Calculated properties

According to r2SCAN+rVV10, bis(cyclopentadienyl)dihydridomolybdenum adsorbed on a full inhibitor layer of (dimethylamino)trimethylsilane (bound by SiMe3(NMe2) + H* → SiC3H9* + C2H7N; 2.7 per nm²) on amorphous Al2O3 with 7.2 OH per nm² (1.11 nm² cell) (remark: not checked against measurements; one patch of a glass that a learned potential made; the slab has a lower form) has a molecular adsorption energy (negative if bound) of -0.64 eV.
At the RPBE level, a Σ = 13, (320)[001] symmetrical tilt boundary in f.c.c. Rh (remark: not checked against measurements) shows a work of separation of 3.13 J/m².
At the B2GP-PLYP-D3(BJ)//ωB97X-D3(BJ) level, the gas-phase dissociative electron attachment e⁻ + Zr(MeCp)2Me → Zr(MeCp)Me⁻ + MeCp (remark: not checked against measurements; a ground state's spin is unsure) shows a thermochemical threshold energy at 0 K of 4.52 eV.
According to r2SCAN, an In atom (bonded to 6 O at 2.09 to 2.47 Å) in a-In–Ga–Zn–O with cation ratio In:Ga:Zn = 2:1:3 (pristine, quenched model 2) (remark: such values missed their lab check, which had only other elements; a learned potential made the glass; the sign means little, as η is near 1) has a quadrupole coupling C_Q of ¹¹⁵In of -229 MHz and a field-gradient asymmetry η of 0.98.
According to PBEsol ΔSCF on r2SCAN+rVV10 geometries, a surface Ni atom (bonded to 4 Si, and to N of the adsorbate; 0.3 Å above the adsorbate-free surface's top heavy atom) beside intact adsorbed N2 on NiSi(010) (clean surface, Pnma indexing, b = shortest axis) (surface coverage 0.89 nm⁻²) (remark: its lab check passed, but had no case like this; the thin slab distorts; the surface is metastable, as it has a lower form; its calibration, in a metal, may not carry over) has a core-level Ni 2p3/2 binding energy (from the Fermi level, calibrated to one measured line) of 853.20 eV.
At the r2SCAN level, an O vacancy in the near-interface region of SiO₂ on polar-face GaN (depth 1.4 Å in a-SiO₂ from interface 2 with the N face (000-1) of GaN, site with 2 Si neighbours) (remark: one site in one model; shallow levels aren't counted; includes a wider rearrangement of the stack) shows a stable charge with the Fermi level at the VBM of GaN of 2 e and a stable charge with the Fermi level at the CBM of GaN of 0.00 e.
At the r2SCAN with HSE06 band edges + a polaron self-interaction correction level, Cl on N's site in ScAl7N8 (Cm) (an ordered alloy, on the 2a site with 4 Al neighbours at a mean 1.94 Å) (remark: a charge may not be stable) shows a zero phonon line (hole capture at charge +1) of 4.60 eV, a relaxation energy (hole capture at charge +1) of 0.70 eV, a mean phonon energy (hole capture at charge +1) of 84 meV, a lower bound on the Huang Rhys factor (hole capture at charge +1) of 8.3, a classical barrier to nonradiative capture (hole capture at charge +1) of 5.46 eV and an emission width at 300 K (hole capture at charge +1) of 0.59 eV.
According to ωB97M-V//ωB97X-D3(BJ), the gas-phase dissociation BH2Me⁺ → BH2⁺ + CH3 (remark: not checked against measurements) has a dissociation energy at 0 K of 1.91 eV.
According to HSE06 on r2SCAN geometries, F-43m SiGe containing 7.3×10²⁰ cm⁻³ of Ga_Ge defects (3.12% of Ge sites) (ordered alloy, periodically repeated neutral dopants, lattice constants fixed at the undoped r2SCAN values, no SOC) (remark: this method missed its lab check) has an optical effective mass (undoped host with as many holes in rigid bands) of 0.323 m_e and a unscreened plasma energy (undoped host with as many holes in rigid bands) of 1.77 eV.
At the r2SCAN + a Boltzmann size-effect model level, δ-Al₃Pd₂ (J ∥ [0001] on (11-20), single crystal, Fuchs-Sondheimer-type diffuse surfaces with p = 0) (remark: not checked against measurements; its bulk resistivity comes from a calculation that missed its lab check) shows a square-wire resistivity at 295 K (5 nm wide) of 30.4 μΩ cm, a square-wire resistivity at 295 K (10 nm wide) of 20.6 μΩ cm and a square-wire resistivity at 295 K (20 nm wide) of 14.7 μΩ cm.
At the HSE06 on r2SCAN geometries level, an O atom (bonded to 3 Ga; 3.01 Å from the defect) at an O vacancy (charge +2; the missing O was bonded to 1 In and 2 Ga; nearest metals In at 2.1 Å, Ga at 2.3 Å, Ga at 2.5 Å, Ga at 2.6 Å and Ga at 3.5 Å) in amorphous In-Ga-Zn oxide (In:Ga:Zn = 2:3:1) (remark: such values missed their lab check; a learned potential made the glass) shows a quadrupole coupling C_Q of ¹⁷O of 5.09 MHz.
According to r2SCAN + harmonic transition-state theory, diffusion of interstitial Ar in molybdenum (No. 229) (remark: not checked against measurements; most of the impurity would be trapped at vacancies, so a measured diffusivity would be lower) has a log10 of the diffusivity in m²/s (100 °C) of -9.8, a log10 of the diffusivity in m²/s (400 °C) of -8.6, a log10 of the diffusivity in m²/s (800 °C) of -8.1, an activation energy of diffusion (Arrhenius slope at 400 °C) of 0.19 eV and a log10 of the diffusion prefactor D0 in m²/s (400 °C) of -7.2.
At the PBEsol (partly with r2SCAN force constants) + T-matrix and Boltzmann transport level, Zr on Ge's site in zinc-blende GeSi (F-43m) (ordered model, neutral, Zr relaxed off the site, 1e20 defects/cm³, 300 K, relaxation-time approximation) (remark: the same calculation in r2SCAN missed its lab check; from a small supercell, whose images affect the defect strongly; the real, disordered material conducts heat much less well) shows a phonon frequency (below which 50% of the heat is carried) of 1.2 THz and a phonon mean free path (below which 50% of the heat is carried) of 910 nm.
At the B2GP-PLYP-D3(BJ)//ωB97X-D3(BJ) level, the gas-phase dissociative ionization e⁻ + AcOtBu → OtBu + CH3CO⁺ + 2 e⁻ (parent molecule: tert-butyl acetate) (remark: this method's mean absolute error is over its lab check's limit) shows a thermochemical threshold energy at 0 K of 11.09 eV.
According to PBEsol, Ag_3 cluster on monolayer MoS₂ (most favorable adsorption geometry found, cluster unreacted with the surface) (remark: the same calculation in r2SCAN+rVV10 missed its lab check) has a binding energy per atom against isolated adatoms (positive if bound) of 0.74 eV, an energy to detach one atom as an isolated adatom of 1.14 eV, an energy per atom relative to the bulk metal of 1.53 eV and a binding energy per atom against free atoms (positive if bound) of 1.56 eV.
According to dielectric-dependent range-separated hybrid r2SCAN, Bi on Se's site in free-standing monolayer 2H-MoSe2 (remark: such values missed their lab check) has a transition level above valence band (+1/0) of 0.31 eV, a transition level below conduction band (+1/0) of 2.12 eV, a transition level relative to the vacuum level (+1/0) of -5.67 eV, a transition level above valence band (0/-1) of 1.12 eV, a transition level below conduction band (0/-1) of 1.31 eV and a transition level relative to the vacuum level (0/-1) of -4.86 eV.
According to HSE06 on r2SCAN geometries, an O atom (bonded to 1 In and 2 Ga; 2.67 Å from the defect) at an O vacancy holding one H (charge -1; as H on metal; the missing O was bonded to 1 In, 2 Ga and 1 Zn; nearest metals Ga at 1.6 Å, In at 1.8 Å, Ga at 2.1 Å, Zn at 2.6 Å and Zn at 3.6 Å) in a-In–Ga–Zn–O with cation ratio In:Ga:Zn = 1:2:1 (remark: such values missed their lab check; a learned potential made the glass; metals trap two of the electrons, and in HSE06 such forms are almost never as stable as charge +1) has a quadrupole coupling C_Q of ¹⁷O of 6.36 MHz.
At the ωB97M-V//ωB97X-D3(BJ) level, the gas-phase dissociative electron attachment e⁻ + AlCl2(NMe2) → AlCl(NMe2)⁻ + Cl (remark: not checked against measurements) shows a thermochemical threshold energy at 0 K of 3.35 eV.
According to B2GP-PLYP-D3(BJ)//ωB97X-D3(BJ), loss of neutral SH on electron ionization of gas-phase Bi(SH) to leave Bi⁺ and 2 free electrons (remark: not checked against measurements; an atom's spin-orbit lowering may be too small) has a thermochemical threshold energy at 0 K of 9.50 eV.
According to rev-vdW-DF2, WO(N(CH3)2) adsorbed on W(110) (remark: this method missed its lab check) has a formation energy (against W(s), CH4(g), NH3(g), H2O(g) and H2(g)) of -0.36 eV.
According to PBE0-D3(BJ)/SMD//B3LYP-D4, hydrolytic cleavage of the silicon–carbon bond of the low-k organosilicate model compound Si(OH)₃-CH₃ by H₃O⁺ in aqueous acid (3 additional explicit water molecules, 1 M etchant, dissociative pathway) (remark: this method missed its lab check; the change with temperature is unreliable; probably too high, as the hydronium must stay beside the bond) has a log10 of the Eyring rate per bond in s⁻¹ (80 °C, 1 mol/L of etchant) of -13.6 and a log10 of the Eyring rate per bond in s⁻¹ (160 °C, 1 mol/L of etchant) of -10.6.
According to r2SCAN+rVV10, atomic chlorine on the bare germanium (100) surface with p(2×2) tilted dimers (coverage of 0.78 nm⁻²) has a shortest bond from adsorbate Cl to surface Ge of 2.19 Å.
At the r2SCAN+rVV10 level, Hf₀.₅Zr₀.₅O₂:Si (polar orthorhombic, Pca2_1) with Si on 6.25% of cation sites and 3.12% of O sites vacant, the vacancies uncompensated (fully relaxed Hf₁₅Zr₁₅Si₂O₆₂ supercell, one special quasi-random structure) (remark: the polar phase is strongly distorted) shows an effective coordination number of O of 3.1 and a mean bond length of O of 2.094 Å.
At the PBEsol level, wurtzite Al0.67Sc0.33N with Hf on 2.08% of the cation sites and C on 2.08% of the anion sites (stress-free, one quasi-random Al31Sc16HfCN47 cell, single domain) (remark: not checked against measurements) shows a piezoelectric constant e33 of 2.97 C/m², a piezoelectric constant e31 of -0.79 C/m², a piezoelectric constant e15 of -0.22 C/m² and a piezoelectric constant e31,f of a clamped film of -3.07 C/m².